Computed values

nickel diselenide (P3̄m1) was studied in rVV10, where its DOS near EF (about ±0.2 eV) equals 0.501 states/eV per atom and its Fermi velocity averaged over the Fermi surface equals 4.695 10⁵ m/s. ZrHfB₄ (Pmmm) was studied in r2SCAN+SOC, where its DOS near EF (about ±0.2 eV) equals 0.090 states/eV per atom. GaVHf (Imma) was studied in BLYP, where its DOS near EF (about ±0.2 eV) equals 0.940 states/eV per atom. Within WC, RuB (P-6m2) (+3.6% biaxial strain in the (11-20) plane, other dimensions held) is found to have a DOS near EF (about ±0.2 eV) of 0.303 states/eV per atom and a Fermi velocity averaged over the Fermi surface of 6.075 10⁵ m/s. NiPdMg₂ (P4/mmm) was studied in HSE06, where its DOS near EF (about ±0.2 eV) equals 0.244 states/eV per atom. PtRh₂Ru (I4/mmm) was studied in LDA, where its DOS near EF (about ±0.2 eV) equals 1.134 states/eV per atom and its Fermi velocity averaged over the Fermi surface equals 4.631 10⁵ m/s. Within HISS, MgZr₃ (Pmmm) is found to have a DOS near EF (about ±0.2 eV) of 0.559 states/eV per atom. BiMoBaO₆ (P312) was studied in rMS-RPBEl, where its DOS near EF (about ±0.2 eV) equals 0.315 states/eV per atom. MoTaNb₂ (C2/m) (lattice parameters set to Nb₂WMo values) was studied in LDA, where its DOS near EF (about ±0.2 eV) equals 1.061 states/eV per atom and its Fermi velocity averaged over the Fermi surface equals 5.658 10⁵ m/s. Within LDA (VWN), 1T-vanadium(IV) sulfide (+1.12% shear deformation between [112̄0] and [0001]) is found to have a DOS near EF (about ±0.2 eV) of 0.848 states/eV per atom, a Fermi velocity averaged over the Fermi surface of 2.652 10⁵ m/s and a highest spin magnetic moment among all atomic sites of 0.000 μB. Within LDA (VWN), ZnNi₂FeN (P4/mmm) is found to have a DOS near EF (about ±0.2 eV) of 0.950 states/eV per atom, a spin polarization near the Fermi level of -5.98 % and a highest spin magnetic moment among all atomic sites of 1.535 μB. vanadium(IV) selenide (R3m) was studied in rVV10, where its DOS near EF (about ±0.2 eV) equals 0.381 states/eV per atom, its Fermi velocity averaged over the Fermi surface equals 1.507 10⁵ m/s, its spin polarization near the Fermi level equals -60.94 % and its highest spin magnetic moment among all atomic sites equals 0.925 μB. Within HSE12, PdMoV₂ (P4/nmm) is found to have a DOS near EF (about ±0.2 eV) of 0.402 states/eV per atom. Sr2PtAl (R3m) (+2% uniaxial strain along [11-20], other dimensions held) was studied in HISS, where its DOS near EF (about ±0.2 eV) equals 0.659 states/eV per atom, its Fermi velocity averaged over the Fermi surface equals 5.471 10⁵ m/s, its strain energy equals 2.424 meV atom⁻¹ and its uniaxial tensile stress (negative in compression) equals 1.037 GPa. C54 titanium digermanide (Fddd) (uniaxial strain ε = -1% along [001]) was studied in SCAN, where its DOS near EF (about ±0.2 eV) equals 0.329 states/eV per atom, its strain energy equals 1.526 meV atom⁻¹ and its uniaxial tensile stress (negative in compression) equals -2.811 GPa. Al₃Si (Pm3̄m) was studied in LDA (remark: doubtful), where its DOS near EF (about ±0.2 eV) equals 0.424 states/eV per atom and its Fermi velocity averaged over the Fermi surface equals 10.16 10⁵ m/s. Within HSE06, Al₃Cu₃NbTa (P4mm) (ε_biax = -3% in the (001) plane) is found to have a DOS near EF (about ±0.2 eV) of 0.325 states/eV per atom, a strain energy of 21.00 meV atom⁻¹ and a direction-averaged in-plane stress σip (positive for tension) of -7.991 GPa. Within WC, AlRuY (P6̄m2) is found to have a DOS near EF (about ±0.2 eV) of 0.651 states/eV per atom and a Fermi velocity averaged over the Fermi surface of 4.570 10⁵ m/s. La2Sc3P4As (Imm2) (+1.6% biaxial strain in the (010) plane) was studied in LDA, where its DOS near EF (about ±0.2 eV) equals 0.132 states/eV per atom. Within WC, ZrTi2InC (P4/mmm) is found to have a DOS near EF (about ±0.2 eV) of 0.796 states/eV per atom. Within LDA, TiMoRu6 (P4/mmm) is found to have a DOS near EF (about ±0.2 eV) of 1.176 states/eV per atom. Within mBEEF, Sc3Pd2Ni (P4/mmm) is found to have a DOS near EF (about ±0.2 eV) of 0.590 states/eV per atom. Rh₃Ca₂Sb (R3̄m) was studied in r2SCAN-L, where its DOS near EF (about ±0.2 eV) equals 0.573 states/eV per atom. L21 AlCu₂Ti (ε_biax = -1% in the (110) plane) was studied in PBEsol, where its DOS near EF (about ±0.2 eV) equals 0.417 states/eV per atom, its Fermi velocity averaged over the Fermi surface equals 5.025 10⁵ m/s, its strain energy equals 2.519 meV atom⁻¹ and its direction-averaged in-plane stress σip (positive for tension) equals -3.148 GPa.